When GaH2Na3O9P2 (space group C2/m) is calculated with DFT (r2SCAN), the Vzz at the Ga nucleus is 4.37 ×10²¹ V/m², the asymmetry parameter of the electric field gradient at Ga is 0.74, the Ga NQCC (absolute value) is 18.1 MHz and the highest pure quadrupole resonance frequency of gallium is 9.84 MHz. When O8P2RaW (space group C2/m) is calculated with r2SCAN+U shifted to the HSE06 gap, the long-wavelength refractive index is 1.79, the electronic part of the relative permittivity (εel) is 3.21, the refractive index n (λ = 589 nm) is 1.82, the Δn(λ → ∞) is 0.058, the birefringence (λ = 589 nm) is 0.066 and the direct absorption onset at α = 1 μm⁻¹ is 3.58 eV. We ran hybrid DFT (HSE06) on C34H20CaO8 (space group P-1) and found that its computed band-gap energy is 3.4 eV. When TlSc2PuO8 (space group Cmmm) is calculated with hybrid DFT (HSE06), the computed band-gap energy is 2.5 eV. We ran DFT (r2SCAN) on Ca2MgIr4P3 (space group P-4m2) and found that its modulus of elasticity in shear is 63.8 GPa, its Young's modulus E is 169 GPa, its ν is 0.32, its calculated density is 9.72 g/cm³, its bulk modulus under hydrostatic loading is 159 GPa and its universal anisotropic index is 0.23. When Ga3TaV4 (space group Immm) is calculated with DFT (r2SCAN), the V–V nearest-neighbor distance is 2.54 angstrom, the nearest-neighbour V–Ga distance is 2.64 angstrom, the nearest-neighbour Ta–V distance is 2.68 angstrom and the nearest-neighbour Ta–Ga distance is 2.69 angstrom. When Ag2Mg3Rh (space group P4/mmm) is calculated with DFT (r2SCAN), the modulus of elasticity in shear is 41.6 GPa, the Young's modulus E is 107 GPa, the ν is 0.29, the calculated density is 6.41 g/cm³, the bulk modulus under hydrostatic loading is 82.4 GPa and the universal anisotropic index is 1.1. When As2BaNi2 (space group C2/c) is calculated with DFT (r2SCAN), the ρ × λ (worst axis) is 25.6 ×10⁻¹⁶ Ω m². When Cs2SrMgSb2 (space group Ibam) is calculated with r2SCAN+rVV10, the Sr NQCC (absolute value) is 41.6 MHz, the highest pure quadrupole resonance frequency of strontium is 6.80 MHz, the Vzz at the Mg nucleus is 0.39 ×10²¹ V/m², the asymmetry parameter of the electric field gradient at Mg is 0.64, the Mg NQCC (absolute value) is 1.87 MHz and the highest pure quadrupole resonance frequency of magnesium is 0.524 MHz. When IrNiPt (space group P4mm) is calculated with DFT (r2SCAN), the Ni 3d orbital occupancy per atom is 8.7, the occupied Ni 3d band center relative to the Fermi level is -2.07 eV, the Ir 5d orbital occupancy per atom is 7.9, the occupied Ir 5d band center relative to the Fermi level is -3.84 eV, the Pt 5d orbital occupancy per atom is 9.0 and the occupied Pt 5d band center relative to the Fermi level is -3.82 eV. When CoFePtTa (space group Pmmm) is calculated with DFT (r2SCAN), the Drude plasma frequency is 4.01 eV, the root-mean-square Fermi velocity is 5.40 ×10⁵ m/s, the ρλ is 17.8 ×10⁻¹⁶ Ω m², the lowest Drude plasma frequency is 3.96 eV, the highest plasma frequency ωp in any direction is 4.05 eV and the ρ × λ (best axis) is 16.8 ×10⁻¹⁶ Ω m². When Fe7O48P12W (space group P1) is calculated with r2SCAN+U, the volume per atom is 13 Å³ per atom. When CuGe2PtY (space group I-4m2) is calculated with DFT (r2SCAN), the Ge–Ge nearest-neighbor distance is 2.43 angstrom, the nearest-neighbour Cu–Ge distance is 2.47 angstrom, the nearest-neighbour Pt–Ge distance is 2.47 angstrom and the nearest-neighbour Y–Ge distance is 3.16 angstrom. We ran DFT (r2SCAN) on Cd2F5Rb (space group Immm) and found that its hole eff. mass (c direction) is 7.3 mₑ, its hole effective mass along b is 11 mₑ and its hole effective mass along the a axis is 13 mₑ. We ran DFT (r2SCAN) on Co2CrRu (space group P4/mmm) and found that its site-averaged Cr spin moment (incl. induced contributions) is 2.38 μ_B and its site-averaged Co spin moment (incl. induced contributions) is 1.97 μ_B. We ran DFT (r2SCAN) on MgIn2Ga9 (space group P4/mmm) and found that its N(EF) is 0.40 per eV per atom. When AuNi2PtSc4 (space group R-3m) is calculated with DFT (r2SCAN), the compression modulus is 122 GPa. When Al4LaTa2 (space group I4/mmm) is calculated with DFT (r2SCAN), the modulus of elasticity in shear is 72.9 GPa, the Young's modulus E is 181 GPa, the ν is 0.24, the calculated density is 7.49 g/cm³, the bulk modulus under hydrostatic loading is 117 GPa and the universal anisotropic index is 0.23. We ran DFT (r2SCAN) on Y2ZrIr2In3 (space group Amm2) and found that its interband contribution to ε2 at 3 eV is 14 and its interband contribution to ε2 at 5 eV is 8.1. We ran DFT (r2SCAN) on Co2Sc (space group Fd-3m) and found that its unscreened Drude plasma frequency ħω_p is 3.65 eV, its first (lowest) plasmon energy is 9.41 eV, its −Re(ε)/Im(ε) at a wavelength of 633 nm is 0.33, its αs (opaque sample) is 37 %, its visible light transmittance of a 10 nm film is 21 % and its absorptive part ε2 of the interband dielectric function averaged from 800 to 2500 nm is 47. When CuCo2O4 (space group Cm) is calculated with r2SCAN+U, the Cu 3d orbital occupancy per atom is 9.1, the occupied Cu 3d band centre relative to the VBM is -4.31 eV, the Co 3d orbital occupancy per atom is 7.1, the occupied Co 3d band centre relative to the VBM is -2.42 eV, the O 2p orbital occupancy per atom is 5.0 and the occupied O 2p band centre relative to the VBM is -3.82 eV. When Cs3TiTe3 (space group C2/m) is calculated with hybrid DFT (HSE06), the max abs(m) in Ti atomic spheres is 0.69 μ_B. We ran DFT (r2SCAN) on Ag5Al2Zn2 (space group P-1) and found that its modulus of elasticity in shear is 28.4 GPa, its Young's modulus E is 77.0 GPa, its ν is 0.36, its calculated density is 8.16 g/cm³, its bulk modulus under hydrostatic loading is 83.9 GPa and its universal anisotropic index is 1.7. When Ag3At2Cl (space group Imm2) is calculated with r2SCAN+rVV10, the mean Ag Bader volume is 22.4 Å3, the mean At Bader volume is 39.7 Å3 and the mean Cl Bader volume is 25.6 Å3. We ran r2SCAN+U on FeNbO4 (space group Pna21) and found that its mean Fe Bader volume is 7.7 Å3, its mean Nb Bader volume is 9.1 Å3 and its mean O Bader volume is 12.3 Å3. When GaNiPt4 (space group Cmmm) is calculated with DFT (r2SCAN), the modulus of elasticity in shear is 76.2 GPa, the Young's modulus E is 206 GPa, the ν is 0.36, the calculated density is 17.6 g/cm³, the bulk modulus under hydrostatic loading is 237 GPa and the universal anisotropic index is 0.59. We ran hybrid DFT (HSE06) on CeFN (space group P4/nmm) and found that its computed minimum direct band gap is 2.56 eV and its computed SOC-corrected band gap is 2.39 eV. We ran DFT (r2SCAN) on Nd2O5Os (space group I4/m) and found that its volume per atom is 14 Å³ per atom. We ran DFT (r2SCAN) on AlTa2Ti (space group P4/mmm) and found that its reflectivity for light of wavelength 450 nm is 53 %, its reflectivity for light of wavelength 550 nm is 53 %, its reflectivity for light of wavelength 633 nm is 61 % and its reflectivity for light of wavelength 650 nm is 61 %. When PdPtAg2 (space group R3m) is calculated with DFT (r2SCAN), the interband contribution to ε2 at 0.5 eV is 31, the interband contribution to ε2 at 0.75 eV is 22, the interband contribution to ε2 at 1 eV is 24, the interband contribution to ε2 at 1.25 eV is 21, the interband contribution to ε2 at 1.5 eV is 18 and the interband contribution to ε2 at 2 eV is 14. We ran r2SCAN+rVV10 on C7H9BO3 (space group P21/c) and found that its O 2p orbital occupancy per atom is 4.7 and its occupied O 2p band centre relative to the VBM is -4.67 eV. We ran r2SCAN+rVV10 on CsK2Se4V (space group I-42m) and found that its average partial charge on cesium by Bader partitioning is 0.80 e, its average partial charge on potassium by Bader partitioning is 0.82 e, its average partial charge on vanadium by Bader partitioning is 1.48 e and its average partial charge on selenium by Bader partitioning is -0.98 e.